DFT results

PtGaAl (F-43m) / r2SCAN / density of states at the Fermi level 0.36 per eV per atom